First-principles data

clean Ta(110) surface, surface Ta atom (bonded to 10 Ta, and to 2 C and Ru of the adsorbate; 0.1 Å above the adsorbate-free surface's top heavy atom) beside the adsorbed product of the step Ru(dmbd)(CO)3 → Ru(dmbd)(CO)2* + CO* (dmbd = 2,3-dimethylbutadiene), areal coverage of 0.81 per square nanometer by PBEsol ΔSCF on r2SCAN+rVV10 geometries (remark: its lab check passed, but had no case like this; the product may have lower forms) -> binding energy E$_b$ of the tantalum 4f7/2 level with respect to the Fermi energy after calibration to one experimental line 22.22 eV, tantalum 4f7/2 core-electron binding energy shift (ΔCEBE) from the same level in the substrate 0.66 eV
clean, distorted cubic TaN(100) surface, surface Ta atom (bonded to 5 N, and to O of the adsorbate; 0.7 Å below the adsorbate-free surface's top heavy atom) beside intact adsorbed H2O, areal coverage of 0.65 per square nanometer by RPBE ΔSCF on r2SCAN+rVV10 geometries (remark: its lab check passed, but had no case like this; the thin slab distorts; the surface is metastable, as it has a lower form; the slab is probably too thin, so it may be 0.4 eV off; its calibration, in a metal, may not carry over; at best metastable, as a reacted form is lower) -> binding energy E$_b$ of the tantalum 4f7/2 level with respect to the Fermi energy after calibration to one experimental line 23.78 eV